First-principles data

elpasolite-type Cs2NaAlF6
functional: HSE06+BSE
ground-state direct-exciton binding energy: 1.347 eV
refractive index at 589 nm including excitonic effects: 1.555

LuRu2Ga2B (space group P4/mmm, #123)
functional: SevenNet-l3i5 (machine-learned potential)
C44: 22.79 GPa
polycrystalline Poisson's ratio ν (Hill average): 0.353
longitudinal sound speed in the polycrystalline material: 4.645 km/s
shear sound speed (polycrystalline): 2.214 km/s
Debye temperature from elastic constants: 297.7 K

Ni6In5Sn (space group R32), +2.25% shear strain between [0001] and [1-100]
functional: r2SCAN
electronic density of states near the Fermi level (within about 0.4 eV): 0.505 states/eV per atom
energy difference ΔE with respect to the unstrained lattice: 1.305 meV atom⁻¹
shear stress τ: 1.069 GPa

Ca2Pd3Si (space group R-3m, #166)
functional: HSE06
lowest q = 0 optical phonon frequency ν_opt (minus sign if imaginary): 78.18 cm^-1

SrCa2LaNi (space group P4/mmm, #123), (100)-plane biaxial strain: -1.5%
functional: MS1
mean atomic volume: 36.2 Å^3/atom

Ta2Se (space group P4/nmm, #129), uniaxial [100] strain of +2.4%
functional: optB88-vdW
electronic density of states near the Fermi level (within about 0.2 eV): 0.612 states/eV per atom
energy difference ΔE with respect to the unstrained lattice: 5.574 meV atom⁻¹
σ_uniaxial (tensile > 0): 3.929 GPa

tin dioxide (space group C2/m, #12)
functional: r2SCAN
remark: without LO-TO splitting
highest optical phonon frequency at Γ: 756 cm^-1
measured: SnO2 (rutile, P42/mnm): highest zone-centre phonon 776 cm⁻¹ (single crystal, B2g, Raman)

Ba2ZrPtO6 (space group Fm-3m)
functional: PBEsol
n_∞ (orientational average): 2.456
Δn (n_e − n_o): 0.000